| Formula | Space group | Functional | Modulus of rigidity [GPa] | Modulus of elasticity [GPa] | Lateral contraction ratio ν | Calculated density [g/cm^3] | Bulk modulus (K) [GPa] | Universal anisotropy index A^U |
|---|---|---|---|---|---|---|---|---|
| tetragonal Ag₃CoTi₈ | No. 123 | r2SCAN | 58.2 | 151 | 0.30 | 6.45 | 125 | 1.2 |
| μ-Nb6Co7 | R-3m | r2SCAN | 79.5 | 211 | 0.32 | 8.94 | 200 | 0.23 |
| monoclinic La₃Pd₇Sb₄ | No. 12 | r2SCAN | 34.4 | 93.1 | 0.35 | 9.11 | 105 | 0.35 |
| rhombohedral As₂ScZr | No. 166 | r2SCAN | 66.2 | 165 | 0.25 | 5.84 | 108 | 0.88 |
| tetragonal Ca₂GaRh₅Si₂ | No. 127 | r2SCAN | 59.5 | 157 | 0.32 | 7.60 | 146 | 0.18 |
| tetragonal InNScY₂ | No. 123 | r2SCAN | 72.8 | 175 | 0.20 | 5.62 | 97.4 | 0.08 |
| cubic CoInRhSc | No. 216 | r2SCAN | 65.8 | 169 | 0.29 | 8.38 | 132 | 0.39 |
| monoclinic Fe₄K₁₄O₁₃ | No. 14 | r²SCAN+U | 21.5 | 55.7 | 0.30 | 2.82 | 45.4 | 0.13 |